Simulation summary

rev-vdW-DF2 run on TiReSe4 (P2/m) finished: volume = 20.4 Å³ per atom